Q: What does r²SCAN+rVV10 with HSE06 band edges give for InSb (110) (F4̄3m) with a BaAl₂O₄ (0001) (P6₃22) overlayer, fit 2?
A: The valence offset (film less substrate) is -3.18 eV and the conduction offset (film less substrate) is 2.36 eV.

Task: estimate the r²SCAN+rVV10 with HSE06 band edges result for MgSe (100) (Fm3̄m) with a HfSiO₄ (101) (I4₁/amd) overlayer.
Answer: valence offset (film less substrate) -3.12 eV and conduction offset (film less substrate) 1.63 eV